DFT results

Crystal & Space group & Case & Functional & Result \\
\hline
Ta2Mo3 & I4/mmm & - & HSE & formation energy -0.22 eV/atom \\
Au$_{2}$PtY & I4/mmm & - & MACE-MPA-0 (machine-learned potential) & formation energy -0.78 eV/atom \\
Co$_{2}$RuV & P4/mmm & - & HSE & formation energy 0.21 eV/atom \\
HgZnSe2 & P-4m2 & at 3 GPa & r²SCAN & cell volume per atom 24.8 A^3/atom \\